Computed values

| Crystal | Symmetry | Theory | Result | measured |
|---|---|---|---|---|
| BaIrZn3 | Pm-3m | DFT-r2SCAN | zz component of the Ba electric-field-gradient tensor in its principal axis system 0.00 ×10²¹ V/m²; zz component of the Ir electric-field-gradient tensor in its principal axis system 0.00 ×10²¹ V/m²; zz component of the Zn electric-field-gradient tensor in its principal axis system -13.9 ×10²¹ V/m²; η of the EFG at Zn 0.00; size of the Zn NMR quadrupolar coupling CQ 41.1 MHz; highest Zn NQR frequency 12.3 MHz | - |
| C16H13Br2NO | P2_1/m, No. 11 | r2SCAN+rVV10 | nearest-neighbour bond length d(H–O) 1.02 Å; nearest-neighbour bond length d(C–H) 1.08 Å; nearest-neighbour bond length d(C–N) 1.31 Å; nearest-neighbour bond length d(C–O) 1.32 Å; C–C nearest-neighbor distance 1.38 Å; nearest-neighbour bond length d(C–Br) 1.89 Å | - |
| Tutton salt Tl2Co(SeO4)2·6H2O | - | r2SCAN+U shifted to the HSE06 gap | n(0) 1.70; optical permittivity ε_opt 2.88; RI at 589 nm 1.72; zero-frequency electronic birefringence Δn(0) 0.009; birefringence at a wavelength of 589 nm 0.009; Vd 38 | refractive index = 1.659 (at 589 nm, greatest principal value), size of the birefringence = 0.0148 (monoclinic Tutton's salt, single crystal, at 589 nm) |
| Mg2BiO4 | Fd-3m, No. 227 | DFT-r2SCAN | n(Bi 6s) per atom summed over filled states 1.4; centre of gravity of the occupied Bi 6s states with respect to the Fermi energy -9.10 eV; n(Bi 6p) per atom summed over filled states 1.3; centre of gravity of the occupied Bi 6p states with respect to the Fermi energy -4.79 eV; n(O 2p) per atom summed over filled states 5.2; centre of gravity of the occupied O 2p states with respect to the Fermi energy -3.31 eV | - |
| SnPt2Ca5 | I4/mcm, No. 140 | DFT-r2SCAN | 3d-projected local density of states at the Fermi level per eV per calcium atom 0.36; 5d-projected local density of states at the Fermi level per eV per platinum atom 0.12; 5s-projected local density of states at the Fermi level per eV per tin atom 0.032; 5p-projected local density of states at the Fermi level per eV per tin atom 0.48 | - |
| ScFeBa2AsO3 | P4/nmm, No. 129 | DFT-HSE06 | calculated bandgap energy 1.40 eV | - |
| AuK3I | P2_1/m, No. 11 | r2SCAN+rVV10 | Au–Au nearest-neighbor distance 2.86 Å; nearest-neighbour bond length d(K–Au) 3.28 Å; nearest-neighbour bond length d(K–I) 3.57 Å | - |
| C28H26N4O4 | P-1, No. 2 | r2SCAN+rVV10 | hole effective mass at 11° from the a axis 5.8 mₑ; effective mass of holes at 13° to the ac-plane normal 26 mₑ | - |
| Hg4PbF10 | I4/m, No. 87 | DFT-r2SCAN | formation enthalpy -1.81 eV per atom | - |
| ZnAgZr | P-6m2, No. 187 | DFT-r2SCAN | reflectivity (450 nm) 63 %; reflectivity (550 nm) 65 %; reflectivity (633 nm) 67 %; reflectivity (650 nm) 67 % | - |
| V4Y3PrO16 | C222, No. 21 | DFT-r2SCAN | b-axis hole effective mass 3.6 mₑ; hole effective mass along the c axis 4.7 mₑ; hole effective mass along a 7.4 mₑ | - |
| Ga4Ru3Y2 | Fmmm, No. 69 | DFT-r2SCAN | n(Ga 4p) per atom summed over filled states 2.1; centre of gravity of the occupied Ga 4p states with respect to the Fermi energy -3.16 eV | - |